Computed values

According to transition-state theory on HSE06-D3(BJ)//r²SCAN+rVV10, the reaction O-H* + TiBr4 → O-TiBr3* + HBr at a full inhibitor layer of (dimethylamino)trimethylsilane (bound by SiMe3(NMe2) + H* → SiC3H9* + C2H7N; 2.8 per nm²), less one molecule per cell, on amorphous SiO2 with 4.1 OH per nm² (1.45 nm² cell, gas at 10 Pa) (remark: not checked against measurements; one patch of a glass that a learned potential made; the slab has a lower form; with estimated vibrations) has a log10 of the net rate per site in s⁻¹, ignoring competing reactions (250 °C) of -1.2, a log10 of the net rate per site in s⁻¹, ignoring competing reactions (400 °C) of -1.0 and a log10 of the net rate per site in s⁻¹, ignoring competing reactions (550 °C) of -0.9.
At the transition-state theory on HSE06-D3(BJ)//r²SCAN+rVV10 level, the reaction O-H* + Ru(EtCp)2 → O-Ru(EtCp)* + EtCpH (Ru(EtCp)2 = bis(ethylcyclopentadienyl)ruthenium) at a full inhibitor layer of (dimethylamino)trimethylsilane (bound by SiMe3(NMe2) + H* → SiC3H9* + C2H7N; 2.5 per nm²) on amorphous Si2N2O with 1.7 NH2, 3.4 OH and 3.4 NH per nm² (1.18 nm² cell, gas at 10 Pa) (remark: not checked against measurements; from a constrained structure, not a true saddle; its edge-sharing tetrahedra may be unusually reactive; one patch of a glass that a learned potential made; the final products' energy is unknown; the slab has a lower form; with estimated vibrations) shows a log10 of the net rate per site in s⁻¹, ignoring competing reactions (150 °C) of -54.2, a log10 of the net rate per site in s⁻¹, ignoring competing reactions (250 °C) of -44.1 and a log10 of the net rate per site in s⁻¹, ignoring competing reactions (350 °C) of -37.3.
According to transition-state theory on HSE06-D3(BJ)//r²SCAN+rVV10, the reaction O-H* + Ru(tmm)(CO)3 → O-Ru(CO)3(tmm·H)* (Ru(tmm)(CO)3 = tricarbonyl(trimethylenemethane)ruthenium) at a full inhibitor layer of pyridine (bound by pyridine → C5H4N* + H*; 2.0 per nm²) on amorphous MoO3 with 4.1 OH per nm² (a model of molybdenum's native oxide) (1.46 nm² cell, gas at 10 Pa) (remark: not checked against measurements; a structure isn't fully relaxed; from a constrained structure, not a true saddle; its electronic state is in doubt; one patch of a glass that a learned potential made; the product can fall back, so it assumes a further step that takes 1 s; with estimated vibrations) has a log10 of the net rate per site in s⁻¹, ignoring competing reactions (150 °C) of -6.8, a log10 of the net rate per site in s⁻¹, ignoring competing reactions (250 °C) of -8.1 and a log10 of the net rate per site in s⁻¹, ignoring competing reactions (350 °C) of -8.9.
At the transition-state theory on r²SCAN+rVV10 level, (cyclopentadienyl)tris(dimethylamido)hafnium adsorbed on a full inhibitor layer of (dimethylamino)dimethyl(octyl)silane (bound by SiMe2(nOct)(NMe2) → SiC12H28N* + ½ H2; 1.9 per nm²) on clean (0001) surface of ruthenium (A = 1.57 nm² per cell) (remark: not checked against measurements; may include the layer's own decomposition; the inhibitors move aside, over an unknown barrier; with estimated vibrations) shows a log10 of the prefactor of molecular desorption in s⁻¹ (250 °C) of 19.1.